Simulation summary

With r²SCAN, we obtain for Ti substituting for Y in Y2HfP3 (P-3m1) (1 in 8) a D(E) averaged from about 0.4 eV below to about 0.4 eV above E_F of 0.320 states/eV per atom. With r²SCAN, we obtain for BiTiHf (Pnma, no. 62) a length of lattice vector a of 7.287 Å, a lattice constant b of 3.854 Å and a lattice parameter c of 9.133 Å. Calculations on Br_Te in CuYSrSeTe2 (Cmcm, no. 63) (sublattice concentration 1/12) with r²SCAN yield a length of lattice vector a of 4.263 Å, a lattice constant b of 14.39 Å, a lattice parameter c of 10.79 Å, a mean nearest-neighbor distance d_NN of the dopant site of 3.005 Å and a relative change in volume per atom of -0.562 %. With r²SCAN, we obtain for Ag_Pd[0] in AgPdZr (P63/mmc, no. 194) (calculated in a cell of 36 atoms) a D(E) averaged from about 0.4 eV below to about 0.4 eV above E_F of 0.681 states/eV per atom. Calculations on V_Al[0] (7-fold site) in Al7Zn2Sr3 (C2/m, no. 12) (calculated in a cell of 36 atoms) with r²SCAN yield an average outward displacement of the defect's nearest neighbors of 0.006 Å and a largest displacement magnitude among host-lattice atoms of 0.130 Å. With r²SCAN, we obtain for a neutral Tl vacancy (10-fold site) in KTl (Cmce) (24-atom cell) a calculated occupied-unoccupied gap of 0.000 eV. With PBEsol+D3(BJ), we obtain for a two-dimensional (2D) nanosheet of InSiS3 (C2/m, no. 12) (2-layer) a directionally averaged hole effective mass (harmonic mean) of 0.851 m_e. Calculations on Zn_In in Al4GaInP6 (P3m1, no. 156) (sublattice concentration 1/4) with B3PW91 yield a calculated occupied-unoccupied gap of 0.000 eV. Calculations on the (010) face of NbHf2TiO8 (Cmmm, no. 65) (10.2 Å thick film) with MACE-MPA-0 (machine-learned potential) yield an E_surf of 0.72 J/m^2. With HSE, we obtain for Te_Se in Zr2Se (P63/mmc, no. 194) (sublattice concentration 1/8) a D(E) averaged from about 0.4 eV below to about 0.4 eV above E_F of 0.433 states/eV per atom. With GGA-PBEsol, we obtain for Co2Ga2Ge (P-3m1) a D(E) averaged from about 0.4 eV below to about 0.4 eV above E_F of 0.632 states/eV per atom. With SevenNet-l3i5 (machine-learned potential), we obtain for Nb2CoAl3 (P63/mmc) an elastic modulus C44 of 74.57 GPa, a Poisson's ratio (Voigt–Reuss–Hill average) of 0.289, an aggregate compressional wave velocity V_P of 6.571 km/s, a polycrystalline shear wave velocity of 3.579 km/s and a Debye temperature (elastic) of 484.1 K. With HSE, we obtain for Al7AgCa2 (P-4m2, no. 115) a D(E) averaged from about 0.4 eV below to about 0.4 eV above E_F of 0.204 states/eV per atom. Calculations on Cl_O in CrTiSr2O6 (Fm-3m, no. 225) (sublattice concentration 1/24) with GGA-PBEsol yield a D(E) averaged from about 0.4 eV below to about 0.4 eV above E_F of 0.261 states/eV per atom, a spin polarization ratio near the Fermi energy of 98.05 %, a net spin magnetization integrated over the cell of 9 Bohr magnetons and a largest single-site spin moment (m_max) of 1.827 Bohr magnetons. With r²SCAN, we obtain for a neutral Sc vacancy in ScSeS (P-1) (36-atom cell, from the pure elements) a formation energy E_f of 7.72 eV. With r²SCAN+SOC, we obtain for the (110) face of MoWNb (I4mm, no. 107) (11.2 Å thick film) a calculated bandgap energy of 0.00 eV. With SevenNet-l3i5 (machine-learned potential), we obtain for Ba2Ag2SeTeF2 (P4mm) a volume per atom of 24.6 A^3/atom. Calculations on VMgN2 (R-3m, no. 166) with SCAN+rVV10 yield a D(E) averaged from about 0.2 eV below to about 0.2 eV above E_F of 0.222 states/eV per atom, an average Fermi velocity of 2.312 10⁵ m/s, a spin polarization ratio near the Fermi energy of 64.29 % and a largest single-site spin moment (m_max) of 0.990 Bohr magnetons. With rSCAN, we obtain for a neutral Zn vacancy (site 2 of 2) in MgHfRh4Zn2 (P4/mmm) (32-atom cell) a D(E) averaged from about 0.4 eV below to about 0.4 eV above E_F of 0.437 states/eV per atom. With HSE, we obtain for the (010) surface of La2In (Pnma) (8.3 Å film) a calculated bandgap energy of 0.00 eV. With HISS, we obtain for the (001) face of CuAg (P4/nmm, no. 129) (14.0 Å thick film) (remark: doubtful: it includes the strain energy of another functional's geometry) an E_surf of 0.88 J/m^2. Calculations on V_Cu[0] (site 2 of 4) in Zn2Cu9Ge (P4/mmm, no. 123) (48-atom host supercell, chemical potentials taken from the elemental phases) with r²SCAN (remark: doubtful: the cell may not be fully relaxed) yield a formation energy E_f of 0.91 eV. With WC, we obtain for TiNb (P4/mmm) a D(E) averaged from about 0.2 eV below to about 0.2 eV above E_F of 1.520 states/eV per atom and an average Fermi velocity of 4.070 10⁵ m/s. Calculations on the (100) face of calcium stannate (Pnma, no. 62) (5.7 Å thick film) with HSE yield an electron affinity (EA) of 3.09 eV. With r²SCAN+D3(BJ)-ATM, we obtain for the (10-10) face of D019 Ir3W (P63/mmc, no. 194) (19.0 Å thick film) (remark: doubtful) a D(E) averaged from about 0.2 eV below to about 0.2 eV above E_F of 0.620 states/eV per atom. Calculations on GaB4AsP3Sb (P1, no. 1) with GGA-PBEsol (remark: doubtful) yield an average electron effective mass of 0.31 m_e. Calculations on Ga_In[0] in ordered In0.4Ga0.4Al0.2N (I-4m2, no. 119) (calculated in a cell of 50 atoms) with evGW0@PBEsol yield a calculated largest energy gap near the Fermi level of 1.544 eV and a calculated occupied-unoccupied gap of 1.544 eV. Calculations on V_Zn[0] in InZnCaBa (F-43m, no. 216) (32-atom host supercell, chemical potentials taken from the elemental phases) with r²SCAN yield a formation energy E_f of 0.41 eV. Calculations on Pb_V in V2ZnO4 (I41/amd, no. 141) (sublattice concentration 1/8) with GGA-PBEsol yield a lattice parameter c of 8.404 Å, a ⟨d_NN⟩ (dopant site, 6-fold coordination) of 2.373 Å and a relative change in volume per atom of 2.527 %. Calculations on Ba3Sr2CaO6 (P-62m) with GGA-PBEsol yield an average electron effective mass of 0.63 m_e. With HSE, we obtain for I_Br in a sheet of NbS2Br2 (sublattice concentration 1/12) an energy of substitution of 0.51 eV. With DFT-LDA, we obtain for V_Ag[0] in Al3AgNi (P3m1, no. 156) (calculated in a cell of 45 atoms) a D(E) averaged from about 0.4 eV below to about 0.4 eV above E_F of 0.226 states/eV per atom.